Simulation summary

Within GGA-PBE, SiC3 in #115 (remark: doubtful: it includes the strain energy of another functional's geometry) is found to have a ΔH_mix from the Fd-3m end members C and Si of 404.3 meV atom⁻¹. Within GGA-PBEsol, Si3C in #115 (remark: doubtful: the cell and its end members may not have kept one structure) is found to have a ΔH_mix from the Fd-3m end members C and Si of 235.1 meV atom⁻¹. Within MEAM (force field), Si7C in #215 is found to have a ΔH_mix from the Fd-3m end members C and Si of 136.7 meV atom⁻¹.